Within HSE06 hybrid DFT, antisite copper on the silicon sublattice in Cu₂HgSiS₄ [Pmn2₁] (remark: further charges may be stable) is found to have a transition level above valence band (-1/-2) of 0.88 eV and a transition level below conduction band (-1/-2) of 0.75 eV.
The hydrogen interstitial in beta-indium(II) selenide was studied in r²SCAN+rVV10 with HSE06 band edges, where its transition level above valence band (+1/-1) equals 0.78 eV and its transition level below conduction band (+1/-1) equals 0.42 eV.
Within HSE06 hybrid DFT, Zr on Sc's site in ScInSe2 [R3m] is found to have a transition level above valence band (+1/0) of 0.40 eV and a transition level below conduction band (+1/0) of 0.00 eV.
O on Cl's site in Hg2P3Cl [C2/c] was studied in HSE06 hybrid DFT, where its transition level above valence band (+1/-1) equals 1.31 eV and its transition level below conduction band (+1/-1) equals 0.43 eV.
Phosphorus incorporated on the silicon sublattice paired with a silicon monovacancy in zinc-blende SiGe (long-range-ordered alloy) was studied in HSE06 hybrid DFT (remark: P_Si–v_Si(-1) can rearrange into a lower defect; P_Si–v_Si can rearrange into a lower defect), where its transition level above valence band (0/-1) equals 0.52 eV and its transition level below conduction band (0/-1) equals 0.58 eV.
Within DD-RSH-CAM, interstitial Li in PdSe2O5 [C2/c] (remark: further charges may be stable) is found to have a transition level above valence band (+1/0) of 3.03 eV and a transition level below conduction band (+1/0) of 1.75 eV.
Within r²SCAN with HSE06 band edges, a ruthenium monovacancy in RuPSe [P2₁/c] (remark: further charges may be stable) is found to have a transition level above valence band (+1/0) of 0.40 eV, a transition level below conduction band (+1/0) of 0.41 eV, a transition level above valence band (0/-1) of 0.62 eV, a transition level below conduction band (0/-1) of 0.20 eV, a transition level above valence band (-1/-2) of 0.72 eV and a transition level below conduction band (-1/-2) of 0.10 eV.
Within HSE06 hybrid DFT, nitrogen incorporated on the selenium sublattice in La₃CuSnSe₇ [P6₃] (Wyckoff site 2b, x = 1/3, y = 2/3, z = 0.19) (remark: further charges may be stable) is found to have a transition level above valence band (0/-1) of 0.42 eV and a transition level below conduction band (0/-1) of 1.76 eV.
Nitrogen incorporated on the sulfur sublattice in CdGaAsS [R3m] was studied in HSE06 hybrid DFT, where its transition level above valence band (0/-1) equals 0.04 eV and its transition level below conduction band (0/-1) equals 1.35 eV.
Terbium incorporated on the germanium sublattice in Ge₄Te₃Se [R3m] (Wyckoff position 9b at (0.16, 0.84, 0.33)) was studied in r²SCAN+rVV10 with HSE06 band edges (remark: 4f levels left out), where its transition level above valence band (+1/0) equals 0.48 eV and its transition level below conduction band (+1/0) equals 0.00 eV.
Within r²SCAN with HSE06 band edges, Sb on Sn's site in Mg2SnS4 [Pnma] is found to have a transition level above valence band (+1/0) of 1.92 eV, a transition level below conduction band (+1/0) of 1.32 eV, a transition level above valence band (0/-1) of 2.25 eV and a transition level below conduction band (0/-1) of 0.99 eV.
Within r²SCAN with HSE06 band edges, cerium incorporated on the tin sublattice in MgSn₂O₃ [Pnma] (4c position, (x, y, z) = (0.36, 0.25, 0.83)) is found to have a transition level above valence band (+1/-1) of 1.45 eV and a transition level below conduction band (+1/-1) of 0.17 eV.